DFT results

IGZO (space group P2/m), oxygen–indium divacancy (v_{O}–v_{In}), Ga and Zn ordered in rows, charge 0, spin 1/2, on the In site with 6 O at a mean 2.19 Å and the O site with 3 In and 1 Zn at a mean 2.12 Å, about Cs symmetry, nucleus: Zn with 5 O at 1.97 to 2.20 Å, 2.02 Å from the atom with the most spin; PBEsol on HSE06 geometries (remark: the isotropic part lacks core polarization); isotropic ⁶⁷Zn hyperfine coupling a: -25.1 MHz; axial ⁶⁷Zn hyperfine coupling b (A∥ = a + 2b): 6.69 MHz
wurtzite ZnO (space group P63mc), Sb on Zn's site, charge +2, spin 1/2, about C3v symmetry, nucleus: Zn with 4 O at 1.93 to 2.08 Å, 3.35 Å from the atom with the most spin, mean of 6 alike; PBEsol on HSE06 geometries (remark: this charge is never the stable one; the isotropic part lacks core polarization); isotropic ⁶⁷Zn hyperfine coupling a: 2.11 MHz; axial ⁶⁷Zn hyperfine coupling b (A∥ = a + 2b): 0.42 MHz